## NbGe₂ (niobium digermanide) (Fddd, orthorhombic), (311) facet
r²SCAN results
work function: 4.34 eV

## A15 Ta₃Ge, (310) facet
r²SCAN results
work function: 4.03 eV

## NbRuB (Pmma, orthorhombic), (001) facet
r²SCAN results
work function: 4.83 eV

## PaSn₄ (I4/m, tetragonal), (231) facet
r²SCAN results
work function: 4.07 eV

## Heusler YMgZn₂, (110) facet
r²SCAN results
work function: 3.94 eV

## ZnSc8Ti9N18 (C2/m), (13-2) surface
r²SCAN results
work function: 2.48 eV

## Tb₆IrSe₅ (C2/m, monoclinic), (111̄) facet
r²SCAN results
work function: 2.81 eV

## RhHg₃ (Cmmm, orthorhombic), (010) facet
r²SCAN+rVV10 results
work function: 3.75 eV

## Mn₃FeGe₂ (Ibam, orthorhombic), (011) facet
r²SCAN results
work function: 4.46 eV

## MgCu₂Sn (P6₃/mmc, hexagonal), (112̄1) facet
r²SCAN results
work function: 4.09 eV

## KZrS₂ (R3̄m, rhombohedral), (101̄4) facet
r²SCAN results
work function: 2.69 eV

## TlCd₄O₄ (I4/m, tetragonal), (231) facet
GGA-PBEsol results
work function: 3.60 eV

## Mo₅Ru (P3̄m1, trigonal), (112̄1) facet
r²SCAN+rVV10 results
work function: 4.25 eV

## Cu4In2Sn (Cmcm), (010) surface
r²SCAN results
work function: 4.23 eV

## Ta₆Mo₂FeBe₃ (P3̄m1, trigonal), (112̄0) facet
r²SCAN results
work function: 4.58 eV

## Mn₂FeC (P2₁/c, monoclinic), (101) facet
r²SCAN results
work function: 4.17 eV